DFT results

crystal  symmetry  system  functional  result
VF3Cl  Pm-3m, No. 221  -  r²SCAN  formation energy -2.2 eV per atom
Sn4TiS8Se2  C2/m, No. 12  -  PET-OMat-S+D3(BJ) (machine-learned potential)  shear modulus (Hill average) 18.96 GPa; Young's modulus (Hill average) 47.44 GPa; Poisson's ratio (Hill average) 0.251
MoRuAl  P-6m2  -  MACE-MPA-0 (machine-learned potential)  lowest optical phonon at the zone centre (negative if imaginary) -72.78 cm⁻¹
W5NbMo2  Cmmm, No. 65  lattice fixed to that of Ta2NbW5  r²SCAN  bulk modulus 255 GPa